DFT results

the reaction CoCl* → Co* + Cl* on Co/Si-terminated CoSi(100) precovered with 15.4 Si per nm², 1.17 nm² cell by rev-vdW-DF2 (remark: the surface itself rearranges; the layer rearranges into a higher form than its reference, and a lower one may exist) → Co-Cl bond length in the transition state (breaking bond) 2.86 Å, imaginary frequency of the transition state (magnitude, rigid slab) 47 cm-1, net Bader charge on the adsorbate in the activated complex -1.26 e, ZPE correction to the forward barrier -0.01 eV
elementary step CoCl2* + B* → CoCl* + BCl* on Co(0001) by rev-vdW-DF2 (remark: the saddle is only one stage's, and another may be higher; a lower path, on which other bonds change too, may exist; DFT didn't follow the whole path) → Co-Cl bond length in the transition state (breaking bond) 2.17 Å, TS Cl···B distance (bond formation) 2.54 Å, imaginary frequency of the transition state (magnitude, rigid slab) 49 cm-1, net Bader charge on the adsorbate in the activated complex -0.47 e, ZPE correction to the forward barrier -0.01 eV